Calculated properties

1. PbZrS3 (Pnma, No. 62), temperature: 300: Boltzmann equation in PET-MAD, on a structure that the potential relaxed and DFT didn't wave-like tunneling fraction of κL at 300 K from the Boltzmann transport equation with a machine learning potential 32 %, τ_4ph⁻¹/τ_tot⁻¹ for heat-carrying phonons at T = 300 K (machine-learned potential, Boltzmann equation) 20 %, phonon mean-free-path at a normalised accumulated thermal conductivity of 0.5 at 300 K (Peierls–Boltzmann equation, ML interatomic potential) 2.7 nm
2. WC-type osmium monoboride: r2SCAN+rVV10 magnetization M 0.0 Bohr magnetons per atom
3. CsAl3 (I-4m2, No. 119): r2SCAN meta-GGA formation enthalpy 0.0 eV atom⁻¹
4. InSBr (Pmmn): r2SCAN meta-GGA hole effective mass in the heaviest direction 34.53 m_e, vertical energy spacing from the valence band edge to the next band below 0.35 eV, minimum interband spacing to the next-higher band over near-edge electron states 0.00 eV, minimum splitting between the top two valence bands near the VBM 0.28 eV, avg. in-plane mh* from r2SCAN 0.70 m_e
5. RbIrPbH6 (F-43m, No. 216), start: HSE06: GW (G₀W₀@HSE06) calculated Eg 3.8 eV
6. LiSbO2 (C2/c, No. 15): r2SCAN, of the electrons alone, at long wavelengths refractive index n 2.191, double refraction 0.351
7. Mg3In2N (P-3m1, No. 164): r2SCAN meta-GGA theoretical density 4.66 g/cm³, decomposition energy (negative if stable) 28 meV per atom, crystal binding energy relative to isolated atoms 2.88 eV atom⁻¹, D(EF) 0.18 per eV per atom
8. LiMgPtIn (F-43m, No. 216): r2SCAN meta-GGA resistivity ρ at 300 K 6 μΩ cm
9. Mn3GeS4 (I4/mmm): r2SCAN+rVV10 site magnetic moment (max.) 4.30 Bohr magnetons, magnetization 0.00 T, min(E_non-FM) − EFM -102 meV per magnetic atom
10. B2 ScRh (Pm-3m, No. 221): phonons alone in PBEsol, at 300 K electron mean free path λ (300 K) 47.7 nm
11. cubic perovskite PTO: r2SCAN meta-GGA m*_DOS,e 5.944 m_e, minimum directional electron effective mass 0.75 m_e, heaviest principal electron mass 0.75 m_e, energy separation to the next conduction band at the CBM 0.00 eV, hole density-of-states effective mass 1.116 m_e, hole effective mass in the lightest direction 0.481 m_e
12. lithium zinc phosphide (F-43m, No. 216): r2SCAN meta-GGA average electron effective mass 0.21 m_e
13. KSnAs (P63mc, No. 186): HSE06 with spin-orbit coupling HSE06 direct–fundamental gap difference including SOC 0.04 eV, HSE06 energy gap without minus with spin-orbit interaction 0.06 eV
14. RaAuH2 (P4/mbm, No. 127): r2SCAN meta-GGA volume 19 Å³ per atom
15. FePS (P21/c, No. 14): r2SCAN, from the elastic constants longitudinal elastic wave velocity of the polycrystalline aggregate 8.56 km/s, transverse elastic wave velocity vt of the polycrystalline material 5.45 km/s, ΘD (elastic) 755 K
16. Ga2SnO4 (Ama2, No. 40): GGA-PBEsol volume 15 Å³ per atom